Calculated properties

Compound & Space group & System & Functional & Remark & Result \\
\hline
SnSiO4 & Cmmm, orthorhombic & +1% strain applied along the [001] axis & PBE & - & unit-cell parameter a 6.300 angstrom; b-axis length 6.494 angstrom; unit-cell parameter c 3.009 angstrom; D_calc 5.687 g/cm^3; avg. NN distance rNN 1.855 angstrom; shortest O–X distance (X in the first shell) 1.768 angstrom \\
Cd5S3Se2 & R3m, rhombohedral & under biaxial strain of +2% in the (0001) plane & PBEsol & - & strain perpendicular to the (0001) plane -1.780 % \\
SnF4 & I4/mmm, tetragonal & under biaxial strain of +1.6% in the (001) plane & HSE06@PBE & - & calculated bandgap energy 5.5 eV \\
PbZnI4 & R-3m & - & PBE+D3(BJ) & - & formation energy from the elements -0.8 eV/atom \\
MnFe2Pd3Ni6 & Pm & +1.5% uniaxial strain along [001], other dimensions held & PBEsol & - & avg. NN distance rNN 2.503 angstrom; shortest Pd–X distance (X in the first shell) 2.503 angstrom; distance from palladium to the furthest atom in its first coordination sphere 2.717 angstrom \\
Pb2TeS & Cm, monoclinic & - & LDA & - & V/N 29 Å³ per atom \\
Cs2HgTiF6 & Fm-3m, cubic & under 3 GPa & WC & - & calculated Eg (direct) 1.852 eV \\
2H-WTe2 & P63/mmc & - & PBE0@PBE & - & calculated Eg (direct) 2.173 eV \\
NiCuAl & F-43m, cubic & - & EAM (force field) & - & V/N 16 Å³ per atom \\
GaAlN2 & P3m1, trigonal & ε = +3% along [0001], all other strain components zero & GW (G₀W₀@PBE) & - & calculated Eg (direct) 3.902 eV \\
Mo4SSe7 & Pm, monoclinic & -1.2% strain applied along the [100] axis & GFN1-xTB (tight binding) & doubtful: it relaxed to a cell whose proportions differ from the given one's by over 8% & V/N 20 Å³ per atom \\
MoSSe & - & two-dimensional crystal, in-plane εxx = εyy = +1% & PBEsol & - & ΔE vs. the undeformed cell 2.527 meV per atom; mean in-plane 2D stress (positive = tensile) 1.507 N/m \\